DFT results

r2SCAN meta-GGA run on Li2SrRh in Pmmn finished: net moment = 0.0 μB/atom
HSE06 hybrid DFT run on Li3LuO3 in R-3 finished: net moment = 0.0 μB/atom